First-principles data

crystal, system, theory, remark, result
fluorinated monoclinic HfO2(001) surface with 7.6 bridging F atoms per nm², "Cl atom (bonded to Zr; one of 2 alike) of intact adsorbed ZrCl4, at a coverage of 0.95/nm²", PBEsol ΔSCF on r²SCAN+rVV10 geometries, "not checked against measurements; one of several forms of this termination; the surface is metastable, as it has a lower form", core-level Cl 2p3/2 binding-energy shift (relative to Cl bonded to Zr in gaseous ZrCl4) -1.75 eV
"AlN(10-10), with one OH on each top Al and one H on each top N", "Cl atom (bonded to Ti; one of 4 alike) of intact adsorbed TiCl4, coverage 1.08 per nm²", HSE06 ΔSCF on r²SCAN+rVV10 geometries, "not checked against measurements; the surface is metastable, as it has a lower form", core-level Cl 2p3/2 binding-energy shift (relative to Cl bonded to Ti in gaseous TiCl4) -3.03 eV